Co₃PdFe (space group Cmcm) was studied in PBEsol+DMFT, where its maximum dynamically screened moment of a d shell in the paramagnetic state equals 2.347 μ_B and its max. d-shell μ_inst equals 2.668 μ_B.